An In atom (bonded to 6 O at 2.09 to 2.40 Å) in amorphous In-Zn mixed oxide with a molar In-to-Zn ratio of 5:1 (no defects, quench #5) was studied in LAK on r²SCAN geometries (remark: such values missed their lab check, which had only other elements; a learned potential made the glass), where its ¹¹⁵In NQCC (C_Q) equals -210 MHz. An In atom (bonded to 5 O at 2.07 to 2.25 Å) in amorphous In-Ga oxide (In:Ga = 2:1) (defect-free, quenched sample 5) was studied in LAK on r²SCAN geometries (remark: such values missed their lab check, which had only other elements; a learned potential made the glass), where its ¹¹⁵In NQCC (C_Q) equals 201 MHz. An In atom (bonded to 6 O at 2.14 to 2.40 Å) in amorphous In-Zn mixed oxide with a molar In-to-Zn ratio of 2:1 (no defects, quench #7) was studied in LAK on r²SCAN geometries (remark: such values missed their lab check, which had only other elements; a learned potential made the glass), where its ¹¹⁵In NQCC (C_Q) equals 168 MHz. Within r2SCAN meta-GGA, an In atom (bonded to 5 O; 3.69 Å from the defect) at interstitial H (charge -1; as H on metal; nearest metals In at 1.8 Å, In at 1.9 Å, In at 2.9 Å, In at 3.2 Å and In at 3.3 Å) in amorphous In-Ga mixed oxide with a molar In-to-Ga ratio of 3:1 (remark: such values missed their lab check, which had only other elements; a learned potential made the glass; usually not the lowest form at this charge) is found to have a ¹¹⁵In NQCC (C_Q) of 260 MHz and a quadrupolar asymmetry of 0.74.